First-principles data

| Formula | Case | Theory | Mean bond length ⟨r⟩ of the stretching bonds [angstrom] |
|---|---|---|---|
| (101)-oriented alpha-cristobalite SiO2 with 4.9 Q3 Si-OH surface sites per nm² | band of the symmetric C-H stretch of CH3 bonded to Si (3 modes per cell) at the reacting site before the step O-SiMe3* + [AlMe2(OiPr)]2 → O-Al2Me3(OiPr)2* + SiMe4 (earlier: SiMe3(NMe2) binds at O-H and loses NMe2 as HNMe2), 1.6 nm² cell | rev-vdW-DF2 | 1.103 |